Simulation summary

compound, space group, case, method, remark, result
MoAlGe, No. 43, slab: large, DFT-r2SCAN, −1.13 eV and −1.25 eV on other faces, r2SCAN-calculated nitrogen adsorption energy ΔE_N -1.53 eV
(001) Co2MnGe surface, No. 63, slab: large, DFT-r2SCAN, -, r2SCAN-calculated nitrogen adsorption energy ΔE_N -0.17 eV; r2SCAN-calculated oxygen adsorption energy ΔE_O -0.30 eV; difference in adsorption energies (N minus O) at the r²SCAN level 0.132 eV